Calculated properties

| Formula | Space group | Functional | Remark | Formation energy per atom [eV/atom] |
|---|---|---|---|---|
| PbSnCTe | R3m | rev-vdW-DF2 | - | 0.49 |
| MoTi3Ge4 | No. 146 | PBE | doubtful: it includes the strain energy of another functional's geometry | -0.37 |